Zr2Rh3Pd3 (space group Pmmm) / DFT (r2SCAN) / Zr 4d partial density of states at the Fermi level per eV per Zr atom 0.38 / Rh 4d partial density of states at the Fermi level per eV per Rh atom 1.02 / Pd 4d partial density of states at the Fermi level per eV per Pd atom 0.49
Mg2GeI6 (space group P-31m) / hybrid DFT (HSE06) / calculated minimum direct band gap 3.57 eV / calculated band gap with SOC 3.31 eV / calculated SOC-corrected minimum direct gap 3.46 eV